Calculated properties

According to DFT-r2SCAN, the (001) surface of Cu2MnSiTe4 (space group I-42m) has an Ead of H using r²SCAN of 0.40 eV, a CH₃ adsorption energy using the regularized-restored SCAN (r²SCAN) functional of 1.60 eV and a r²SCAN adsorption energy difference ΔE_H − ΔE_CH₃ of -1.19 eV.

According to DFT-r2SCAN, the U₂C₂Se (100) surface (space group C2/c) (slab: large) has an Ead of H using r²SCAN of -0.61 eV, a CH₃ adsorption energy using the regularized-restored SCAN (r²SCAN) functional of 0.17 eV and a r²SCAN adsorption energy difference ΔE_H − ΔE_CH₃ of -0.78 eV.

At the DFT-r2SCAN level, the (001) surface of Ti2GaSb3 (space group P-4m2) shows an Ead of H using r²SCAN of -0.02 eV, an OH adsorption energy using the regularized-restored SCAN (r²SCAN) functional of 0.155 eV and a r²SCAN adsorption energy difference ΔE_H − ΔE_OH of -0.17 eV.

According to DFT-r2SCAN, the (100) surface of cubic perovskite BaNbO3 (space group Pm-3m) has an Ead of H using r²SCAN of -0.41 eV.

At the DFT-r2SCAN level, the (114) surface of NbNi12Ga3 (space group P4/mmm) shows an Ead of H using r²SCAN of -0.92 eV, an Ead of Cl using r²SCAN of -2.14 eV and a hydrogen adsorption energy minus chlorine adsorption energy with the r2SCAN meta-GGA functional of 1.22 eV.

At the DFT-r2SCAN level, the ThW₂Si₂C (001) surface (space group P4/mmm) shows an Ead of H using r²SCAN of -0.41 eV, an Ead of S using r²SCAN of -2.76 eV and a hydrogen adsorption energy minus sulfur adsorption energy with the r2SCAN meta-GGA functional of 2.35 eV.

At the DFT-r2SCAN level, the (100) surface of Sr2Ru3O8 (space group C2/m) (slab: large) shows an Ead of H using r²SCAN of -0.33 eV.

According to DFT-r2SCAN, the (110) surface of B2 CoGa (space group Pm-3m) has an Ead of H using r²SCAN of -0.38 eV, an Ead of S using r²SCAN of -1.46 eV and a hydrogen adsorption energy minus sulfur adsorption energy with the r2SCAN meta-GGA functional of 1.07 eV.